Relaxed structures from a DFT study of Mo at the Σ7 (321)[-111] symmetric tilt grain boundary in fcc Rh

They can include metastable forms and reference structures, such as a clean host or a free molecule. Learned potentials proposed many of the starting structures, and made any amorphous part.

A bicrystal and its third vector (MoRh143), relaxed in r2SCAN:
144
Lattice="8.7772 -4.1051 -0.0034 2.1943 8.2103 -0.0017 -0.0108 -0.0023 24.8876" pbc="T T T"
Rh 4.862 -0.433 0.526
Rh 2.663 3.672 0.523
Rh 9.247 3.672 0.525
Rh 2.855 1.186 0.849
Rh 9.435 1.184 0.844
Rh 7.242 5.29 0.847
Rh 9.315 -1.678 1.375
Rh 7.121 2.427 1.374
Rh 4.931 6.535 1.381
Rh 0.514 -0.155 1.903
Rh 7.099 -0.155 1.901
Rh 4.901 3.952 1.901
Rh 7.136 -2.779 2.429
Rh 4.944 1.333 2.425
Rh 2.747 5.435 2.426
Rh 4.929 -1.334 2.948
Rh 2.733 2.777 2.946
Rh 9.315 2.773 2.948
Rh 2.737 0.14 3.409
Rh 9.316 0.139 3.408
Rh 7.118 4.242 3.406
Rh 0.55 1.611 3.939
Rh 7.132 1.613 3.934
Rh 4.937 5.716 3.939
Rh 7.136 -1.031 4.438
Rh 4.937 3.078 4.445
Rh 2.747 7.188 4.427
Rh 4.943 0.432 4.965
Rh 2.745 4.538 4.971
Rh 9.332 4.534 4.972
Rh 4.942 -2.212 5.472
Rh 2.745 1.877 5.457
Rh 9.33 1.893 5.47
Rh 2.737 -0.741 5.953
Rh 9.323 -0.738 5.951
Rh 7.124 3.363 5.956
Rh 0.556 0.738 6.496
Rh 7.123 0.737 6.472
Rh 4.941 4.845 6.488
Rh 7.133 -1.897 6.978
Rh 4.928 2.213 6.974
Rh 2.742 6.309 6.996
Rh 4.947 -0.423 7.469
Rh 2.735 3.683 7.489
Rh 9.322 3.667 7.476
Rh 2.735 1.023 8.002
Rh 9.337 1.031 8.011
Rh 7.127 5.128 8.004
Rh 9.325 -1.593 8.497
Rh 7.148 2.48 8.502
Rh 4.926 6.588 8.507
Rh 7.145 -0.14 9.032
Rh 4.921 3.976 9.031
Rh 0.561 -0.165 9.054
Rh 7.141 -2.777 9.505
Rh 4.948 1.333 9.493
Mo 2.764 5.449 9.548
Rh 4.934 -1.322 10.002
Rh 2.732 2.786 10.001
Rh 9.331 2.77 10.01
Rh 2.771 0.138 10.547
Rh 9.369 0.153 10.534
Rh 7.134 4.267 10.549
Rh 4.953 5.784 11.042
Rh 0.546 1.675 11.059
Rh 7.138 1.677 11.055
Rh 6.983 -1.213 11.624
Rh 4.819 2.918 11.586
Rh 2.597 7.001 11.625
Rh 5.006 0.43 11.919
Rh 9.385 4.526 11.923
Rh 2.821 4.514 11.952
Rh 1.719 0.428 12.963
Rh 8.281 0.425 12.959
Rh 6.078 4.533 12.98
Rh 3.713 -1.186 13.298
Rh 1.489 2.901 13.285
Rh 8.085 2.911 13.289
Rh 6.017 -2.438 13.827
Rh 3.834 1.686 13.82
Rh 1.628 5.775 13.827
Rh 10.439 4.253 14.348
Rh 6.041 0.146 14.351
Rh 3.861 4.256 14.383
Rh 8.196 -1.335 14.873
Rh 6.006 2.763 14.88
Rh 3.814 6.879 14.869
Rh 1.633 1.329 15.39
Rh 8.214 1.325 15.388
Rh 6.022 5.435 15.398
Rh 3.829 -0.139 15.859
Rh 1.635 3.959 15.853
Rh 8.22 3.96 15.851
Rh 6.01 -1.619 16.386
Rh 3.816 2.488 16.39
Rh 10.4 2.487 16.379
Rh 8.205 -3.082 16.893
Rh 6.009 1.021 16.893
Rh 3.814 5.131 16.895
Rh 1.619 -0.437 17.416
Rh 8.203 -0.438 17.412
Rh 6.01 3.667 17.417
Rh 1.619 2.206 17.915
Rh 8.203 2.205 17.914
Rh 6.008 6.313 17.918
Rh 3.825 0.735 18.401
Rh 1.629 4.841 18.4
Rh 8.213 4.839 18.398
Rh 6.006 -0.746 18.938
Rh 3.811 3.361 18.94
Rh 10.395 3.361 18.933
Rh 8.211 -2.217 19.417
Rh 6.017 1.889 19.421
Rh 3.822 5.995 19.421
Rh 1.628 0.428 19.921
Rh 8.21 0.428 19.917
Rh 6.017 4.534 19.92
Rh 3.822 -1.032 20.449
Rh 1.627 3.072 20.446
Rh 8.21 3.072 20.444
Rh 6.014 -2.499 20.953
Rh 3.82 1.607 20.953
Rh 1.626 5.713 20.951
Rh 6.001 0.133 21.483
Rh 3.806 4.239 21.481
Rh 10.389 4.238 21.482
Rh 8.199 -1.338 21.938
Rh 6.005 2.769 21.94
Rh 3.809 6.875 21.943
Rh 1.63 1.325 22.463
Rh 8.212 1.325 22.458
Rh 6.018 5.43 22.46
Rh 3.784 -0.159 22.987
Rh 1.59 3.945 22.983
Rh 8.174 3.945 22.983
Rh 6.003 -1.686 23.513
Rh 3.809 2.421 23.514
Rh 10.392 2.42 23.509
Rh 8.32 -2.924 24.039
Rh 6.125 1.182 24.041
Rh 3.93 5.285 24.042
Rh 1.546 -0.437 24.366
Rh 8.128 -0.438 24.36
Rh 5.935 3.669 24.362

A bicrystal and its third vector (MoRh47), relaxed in r2SCAN:
48
Lattice="4.3886 4.1051 -0.0084 -2.1943 4.1051 0.0018 -0.0386 -0.0097 24.9062" pbc="T T T"
Rh 2.668 3.678 0.522
Rh 0.662 5.297 0.845
Rh 0.544 2.439 1.382
Rh -1.676 3.959 1.895
Rh 2.751 5.441 2.42
Rh 2.735 2.778 2.944
Rh 0.547 4.252 3.412
Rh 0.549 1.616 3.937
Rh -1.641 3.086 4.426
Rh 2.753 4.538 4.968
Rh 0.552 5.986 5.464
Rh 0.549 3.368 5.957
Rh 0.542 0.739 6.478
Rh 2.746 6.311 6.999
Rh 2.754 3.691 7.484
Rh 0.554 5.13 8.016
Rh 0.549 2.492 8.503
Rh -1.647 3.955 9.047
Mo 2.761 5.447 9.553
Rh 2.734 2.795 9.984
Rh 0.56 4.26 10.557
Rh 0.547 1.683 11.038
Rh 2.549 6.972 11.644
Rh 2.796 4.503 11.962
Rh -0.545 4.519 12.976
Rh 1.442 2.896 13.302
Rh 1.581 5.764 13.844
Rh 3.808 4.236 14.394
Rh -0.63 2.754 14.892
Rh -0.61 5.424 15.403
Rh 1.586 3.949 15.873
Rh 1.572 6.578 16.404
Rh 3.767 5.117 16.914
Rh -0.623 3.657 17.432
Rh 1.571 2.193 17.934
Rh 1.58 4.827 18.418
Rh 1.569 7.454 18.955
Rh -0.616 1.878 19.438
Rh -0.615 4.521 19.937
Rh 1.578 3.06 20.464
Rh 1.576 5.702 20.969
Rh 3.759 4.227 21.497
Rh -0.627 2.757 21.959
Rh -0.613 5.419 22.479
Rh 1.543 3.934 23
Rh 1.567 6.515 23.529
Rh -0.506 1.169 24.059
Rh -0.696 3.656 24.38
